According to PBE, orthorhombic Ru₂Y₂GeSi (space group Pmn2₁, No. 31) (+1.5% uniaxial strain along [100], other dimensions held) has a mean nearest-neighbour (NN) spacing of 2.645 Å, a smallest first-neighbour distance of germanium of 2.553 Å and a maximum first-shell bond length around germanium of 2.607 Å.

According to PBE, monoclinic NiCo₃Si₄ (space group P2₁, No. 4) (+4.5% biaxial strain in the (100) plane, other dimensions held) has a mean nearest-neighbour (NN) spacing of 2.352 Å, a smallest first-neighbour distance of cobalt of 2.339 Å and a maximum first-shell bond length around cobalt of 2.879 Å.